Computed values

compound & symmetry & functional & CBM effective mass [m0] \\
\hline
C$_{10}$H$_{15}$N$_{3}$O$_{4}$ & Pc & r2SCAN+rVV10 & 4.40 \\
YScS$_{3}$ & Pnma & r2SCAN & 1.40 \\
CsSrNbS$_{4}$ & P2$_{1}$/m & r2SCAN+rVV10 & 1.50 \\
lanthanum hexaferrite (LaFe$_{12}$O$_{19}$) & P6$_{3}$/mmc & r2SCAN+U & 2.20 \\
BiAlO3 & Pnma & r2SCAN & 0.43 \\
Tutton salt Rb$_{2}$Zn(SO$_{4}$)$_{2}$·6H$_{2}$O & - & r2SCAN & 0.52 \\
Rb$_{2}$KVH$_{6}$ & Fm-3m & r2SCAN & 35.00 \\
Li$_{6}$Rh$_{2}$O$_{7}$ & P-1 & r2SCAN & 6.10 \\
CaTh(BO$_{3}$)$_{2}$ & R-3 & r2SCAN & 2.60 \\
RbTlCaBr$_{6}$ & P-31c & r2SCAN+rVV10 & 1.30 \\
KTl$_{2}$BSe$_{3}$ & P2$_{1}$/m & r2SCAN+rVV10 & 0.54 \\
K$_{2}$PaBr$_{6}$ & P2$_{1}$/c & r2SCAN+rVV10 & 25.00 \\
NiCoF$_{4}$ & Cmmm & r2SCAN+U & 17.00 \\
Ag2CuMgF6 & P21/c & r2SCAN & 15.00 \\
Nd$_{4}$Ge$_{3}$S$_{12}$ & R3c & r2SCAN & 3.20 \\
NaCuCrCl$_{6}$ & C2 & r2SCAN+U & 23.00 \\
KCaBO$_{3}$ & P6$_{3}$/mmc & r2SCAN & 0.56 \\
Cs$_{2}$KSr$_{2}$Cl$_{7}$ & I4/mmm & r2SCAN+rVV10 & 0.46 \\
C$_{11}$H$_{19}$ClNNbOSi & P-1 & r2SCAN+rVV10 & 22.00 \\
Li2PuBr6 & P-31c & r2SCAN+rVV10 & 26.00 \\
Sr$_{3}$Se$_{2}$S & P-3m1 & r2SCAN+rVV10 & 0.40 \\
NiWO(PO$_{4}$)$_{2}$ & Pnma & r2SCAN+U & 4.30 \\
CdMnI4 & C2/m & r2SCAN+U+rVV10 & 0.60 \\
LiTiV$_{2}$O$_{6}$ & P1 & r2SCAN+U & 5.00 \\